When substitutional Zn on the Mg site in MgY4Ga3 in P4/mmm (1/4 substitution) is calculated with r²SCAN+SOC (remark: doubtful: it includes the strain energy of another functional's geometry), the energy of substitution is -0.77 eV.